Simulation summary

| compound | symmetry | system | method | ρ_calc [g/cm³] | E_coh per atom [eV per atom] | experimental value |
|---|---|---|---|---|---|---|
| Ca3B2N4 | Immm, orthorhombic | spin polarisation off | DFT-r2SCAN | 2.69 | 5.47 | Ca3B2N4 (β, cubic, Im-3m): density = 2.511 g/cm³ (calculated from X-ray cell) |